{"formula": "MoMnSi2", "sg": "P2_1, No. 4", "case": "fixed MnMoGe2 cell", "xc": "revPBE", "total magnetic moment per atom [μB per atom]": 0.63}
{"formula": "ScSbNi2O6", "sg": "R3, No. 146", "xc": "r2SCAN", "total magnetic moment per atom [μB per atom]": 0.00}